- zinc blende GaAs [F-43m], vacancy–hydrogen defect pair (Vac_Ga–H_i), charge -1, spin 1/2, about Cs symmetry, nucleus: As with 4 Ga at 2.45 to 2.49 Å, 4.16 Å from the atom with the most spin, mean of 2 alike: PBEsol on HSE06 geometries (remark: probably depends on the cell's size; the isotropic part lacks core polarization; in a test radical the isotropic part was over 25% off the all-electron value) isotropic ⁷⁵As hyperfine coupling a 12.6 MHz, axial ⁷⁵As hyperfine coupling b (A∥ = a + 2b) 14.4 MHz